PET-MAD-S 1.6 (machine-learned potential) run on Cs3K2AuAs2 (R-3m), (11-20) surface, 6.0 Å film finished: surface energy γ = 0.23 J/m2
DFT-HSE06 run on (11-20) NiPd2Ge4 surface (R-3m), film 9.6 angstroms in thickness (remark: doubtful: it includes the strain energy of another functional's geometry) finished: surface energy γ = 0.97 J/m2
DFT-PBEsol run on potassium dichloroiodate(I) (P6_3/mmc), (11-20) facet, film 10.0 angstroms in thickness finished: surface energy γ = 0.09 J/m2
SevenNet-l3i5 (machine-learned potential) run on Au2Cu (Pnma), (010) surface, 8.0 Å film finished: surface energy γ = 1.01 J/m2
DFT-r2SCAN run on (11-20) InZr6C surface (R-3), film 4.3 angstroms in thickness finished: surface energy γ = 1.70 J/m2
DFT (LDA) run on (1 0 1) Hg2SiS4 surface (I-42m), film 15.1 angstroms in thickness (remark: doubtful: it includes the strain energy of another functional's geometry) finished: surface energy γ = 0.28 J/m2
DFT-PBEsol run on (1 0 0) NiMg4O5 surface (C2/m), film 4.3 angstroms in thickness finished: surface energy γ = 3.08 J/m2
r2SCAN+rVV10 run on (10-10) GaIrV surface (P-62m), film 6.2 angstroms in thickness (remark: doubtful: the cells may be in different spin or electronic states, so their differences needn't come from the stated change) finished: surface energy γ = 2.59 J/m2
DFT (LDA) run on Li2BrI (I-42d), (110) surface, 4.3 Å film (remark: doubtful: it includes the strain energy of another functional's geometry) finished: surface energy γ = 0.20 J/m2
rev-vdW-DF2 run on Cs2TaBr6 (Fm-3m), (110) surface, 15.1 Å film (remark: doubtful: it includes the strain energy of another functional's geometry) finished: surface energy γ = 0.21 J/m2
DFT-r2SCAN run on (1 1 0) GaCa2Sr surface (P4/mmm), film 10.6 angstroms in thickness finished: surface energy γ = 0.49 J/m2
DFT-PBEsol run on RbSrSb (P4/nmm), (100) surface, 5.6 Å film finished: surface energy γ = 0.33 J/m2
PET-OMat-S (machine-learned potential) run on (0 0 1) Ni6Pt5Co surface (Immm), film 11.2 angstroms in thickness finished: surface energy γ = 2.03 J/m2
DFT-HSE06 run on (1 1 0) WNbO4 surface (I4_1md), film 7.3 angstroms in thickness (remark: doubtful: it includes the strain energy of another functional's geometry) finished: surface energy γ = 1.20 J/m2
DFT-PBEsol run on (10-11) Ni2Co3 surface (R-3m), film 8.5 angstroms in thickness finished: surface energy γ = 2.86 J/m2
HISS run on Cs2WO2F4 (C2/m), (010) surface, 9.2 Å film (remark: doubtful: it includes the strain energy of another functional's geometry) finished: surface energy γ = 0.19 J/m2
vdW-DF2 run on Ta2Ru (I4/mmm), (001) surface, 4.8 Å film (remark: doubtful: it includes the strain energy of another functional's geometry) finished: surface energy γ = 3.14 J/m2
DFT-r2SCAN run on (0 0 1) Sn2RhCa surface (Cmcm), film 14.9 angstroms in thickness finished: surface energy γ = 0.94 J/m2
PET-OMAD-S (machine-learned potential) run on (0 1 0) VNbC surface (C2/m), film 6.0 angstroms in thickness finished: surface energy γ = 3.15 J/m2
DFT-r2SCAN run on (1 0 0) Al2Pd8Sb surface (C2/m), film 6.6 angstroms in thickness finished: surface energy γ = 1.74 J/m2
DFT (LDA) run on Cs2InBiI6 (R-3), (10-10) surface, 10.2 Å film (remark: doubtful: it includes the strain energy of another functional's geometry) finished: surface energy γ = 0.18 J/m2
GAM run on (10-10) Pt2RuSc3 surface (P-3m1), film 15.8 angstroms in thickness (remark: doubtful: it includes the strain energy of another functional's geometry) finished: surface energy γ = 1.66 J/m2
BEEF-vdW run on (1 0 0) Ga2ZnCuLa surface (I-4m2), film 4.3 angstroms in thickness (remark: doubtful: it includes the strain energy of another functional's geometry) finished: surface energy γ = 1.14 J/m2
HSE12s run on GdGa2 (P6/mmm), (11-20) surface, 4.2 Å film (remark: doubtful: it includes the strain energy of another functional's geometry) finished: surface energy γ = 1.34 J/m2
DFT-HSE06 run on (1 0 1) Zn3TiZr2 surface (P4/mmm), film 6.1 angstroms in thickness (remark: doubtful: it includes the strain energy of another functional's geometry) finished: surface energy γ = 2.07 J/m2
DFT-PBEsol run on (1 0 0) AgTa8 surface (I4/mmm), film 9.6 angstroms in thickness finished: surface energy γ = 3.30 J/m2
vdW-DF-cx run on (1 0 1) Zn5Cu4Rh surface (P4/mmm), film 8.7 angstroms in thickness (remark: doubtful: it includes the strain energy of another functional's geometry) finished: surface energy γ = 2.25 J/m2
DFT-HSE06 run on Co8In (I4/mmm), (001) surface, 5.3 Å film (remark: doubtful: it includes the strain energy of another functional's geometry) finished: surface energy γ = 1.43 J/m2
MACE-MPA-0 (machine-learned potential) run on Mg4Pd2Ag3 (P-3m1), (10-10) surface, 3.9 Å film finished: surface energy γ = 0.97 J/m2
DFT (LDA) run on SrMg2Bi2 (C2/m), (100) surface, 9.8 Å film (remark: doubtful: it includes the strain energy of another functional's geometry) finished: surface energy γ = 0.70 J/m2
DFT-PBEsol run on (1 0 0) CuAg3 surface (P4/nmm), film 5.7 angstroms in thickness finished: surface energy γ = 1.28 J/m2
rev-vdW-DF2 run on (1 1 0) Ta2CN surface (Cmc2_1), film 4.1 angstroms in thickness (remark: doubtful: it includes the strain energy of another functional's geometry) finished: surface energy γ = 3.03 J/m2